Calculated properties

r2SCAN+U+rVV10 gives bismuth scandium oxide (P21/c, #14) (spin polarisation off) a ΔHf of -2.6 eV atom⁻¹.

r2SCAN+rVV10 predicts that dizinc stannate (C2/m, #12) has a ΔHf of -1.8 eV atom⁻¹.

r2SCAN+U+rVV10 gives CoInF7 (C2/c) a ΔHf of -2.1 eV atom⁻¹.

r²SCAN gives LaPtNbO6 (Pna21, #33) a ΔHf of -2.4 eV atom⁻¹.

r²SCAN predicts that CaYFe4Si4 (P4/mmm, #123) has a ΔHf of -0.5 eV atom⁻¹.

In experiments on Al2S3 (P61), the formation enthalpy is -172.9 kcal/mol (298 K, combustion microbomb calorimetry). r²SCAN gives hexagonal α-dialuminum trisulfide a ΔHf of -1.2 eV atom⁻¹.

r²SCAN predicts that LiMn2Co2Sb2 (P-4m2, #115) has a ΔHf of -0.2 eV atom⁻¹.

r2SCAN+rVV10 predicts that Cr2SnTe5 (P21/m, #11) has a ΔHf of -0.3 eV atom⁻¹.

r²SCAN predicts that PtSi2O6 (C2, #5) has a ΔHf of -2.2 eV atom⁻¹.

r2SCAN+rVV10 gives SrHgS2 (R-3m) a ΔHf of -1.3 eV atom⁻¹.

r2SCAN+rVV10 gives Mg3BiAs2P (Cm) a ΔHf of -0.5 eV atom⁻¹.

r²SCAN gives Rh2FeSb (I4/mmm) a ΔHf of -0.3 eV atom⁻¹.

r2SCAN+rVV10 predicts that Bi3O2S2F (I4mm, #107) has a ΔHf of -1.2 eV atom⁻¹.

r²SCAN gives LaSc3InN5 (R3m, #160) a ΔHf of -1.5 eV atom⁻¹.

r²SCAN gives Ba2Mg3O5 (Immm, #71) a ΔHf of -2.7 eV atom⁻¹.

r2SCAN+rVV10 gives LuMgTiH7 (C2/m, #12) a ΔHf of -0.5 eV atom⁻¹.